First-principles data

CaGa₂Bi₂O₇ (space group R32) was studied in DFT-r2SCAN (remark: without LO-TO splitting), where its top zone-centre optical mode equals 817 1/cm.
FrScSe₂ (space group R3̄m) (constrained to the FrLuSe₂ lattice) was studied in DFT-PBEsol (remark: without LO-TO splitting), where its top zone-centre optical mode equals 242 1/cm.
HfV₂Mo₃ (space group Cmmm) was studied in DFT-PBEsol (remark: without LO-TO splitting), where its top zone-centre optical mode equals 266 1/cm.
Within DFT-PBEsol, InGa₃As₂Bi₂ (space group Amm2) (remark: without LO-TO splitting) is found to have a top zone-centre optical mode of 215 1/cm.
ZnCdP₄ (space group Pc) was studied in DFT-PBEsol (remark: without LO-TO splitting), where its top zone-centre optical mode equals 464 1/cm.
fergusonite LuNbO₄ (space group C2/c) was studied in DFT-PBEsol (remark: without LO-TO splitting), where its top zone-centre optical mode equals 800 1/cm.
Cu2ZnBr4 (space group P-42m) was studied in DFT-HSE06 (remark: without LO-TO splitting), where its top zone-centre optical mode equals 202 1/cm.
cubic perovskite RbMgCl₃ was studied in PET-OMAD-S+D3(BJ) (machine-learned potential) (remark: without LO-TO splitting), where its top zone-centre optical mode equals 309 1/cm.
Y₆MoO₁₂ (space group R3̄) ([112̄0]–[11̄00] shear strain: +3%) was studied in DFT-PBEsol (remark: without LO-TO splitting), where its top zone-centre optical mode equals 749 1/cm.
Within DFT-r2SCAN, Sr3Ca5As4 (space group C2) (+2.25% shear strain between [010] and [001]) (remark: without LO-TO splitting) is found to have a top zone-centre optical mode of 226 1/cm.
SrAlInSnO6 (space group R3) (+2% biaxial strain in the (11-20) plane, other dimensions held) was studied in DFT-PBEsol (remark: without LO-TO splitting), where its top zone-centre optical mode equals 558 1/cm.
CaClI (space group C2/m) (uniaxial strain ε = +1.5% along [001]) was studied in HSE06+D3 (remark: without LO-TO splitting), where its top zone-centre optical mode equals 236 1/cm.
Within vdW-DF-cx, LaH₂I (space group R3̄m) (remark: without LO-TO splitting) is found to have a top zone-centre optical mode of 1057 1/cm.
Within DFT-PBEsol, ScCdPd₄ (space group F4̄3m) (remark: without LO-TO splitting) is found to have a top zone-centre optical mode of 325 1/cm.
Within DFT-r2SCAN, Ag₂SnPbBr₆ (space group Cm) (+1% isotropic strain within the (001) plane) (remark: without LO-TO splitting) is found to have a top zone-centre optical mode of 156 1/cm.
K₃GaP₂O₈ (space group C2/m) was studied in DFT-r2SCAN (remark: without LO-TO splitting), where its top zone-centre optical mode equals 1138 1/cm.
LiNbOsSi (space group F4̄3m) was studied in DFT-PBEsol (remark: without LO-TO splitting), where its top zone-centre optical mode equals 461 1/cm.
Within PET-OMat-S (machine-learned potential), Mg₃HgS₄ (space group Cmmm) (remark: without LO-TO splitting) is found to have a top zone-centre optical mode of 303 1/cm.
Within DFT-PBEsol, Ge₅SnN₈ (space group R3̄m) (remark: without LO-TO splitting) is found to have a top zone-centre optical mode of 801 1/cm.
Within PET-OMat-S (machine-learned potential), Ag₂In₂Se₃S (space group Pm) (uniaxial strain ∥ [010]: +2%, transverse dimensions constant) (remark: without LO-TO splitting) is found to have a top zone-centre optical mode of 311 1/cm.
Within DFT-HSE06, Nb₇Au (space group P4/mmm) (remark: without LO-TO splitting) is found to have a top zone-centre optical mode of 248 1/cm.
RuZn2 (space group P4/mmm) was studied in DFT-r2SCAN (remark: without LO-TO splitting), where its top zone-centre optical mode equals 275 1/cm.
Within HISS, Mo₂ZrN (space group Cmmm) (constrained to the Hf₂ZrN lattice) (remark: without LO-TO splitting) is found to have a top zone-centre optical mode of 411 1/cm.
Within DFT-PBEsol, MoNi2Al (space group P4/mmm) (remark: without LO-TO splitting) is found to have a top zone-centre optical mode of 329 1/cm.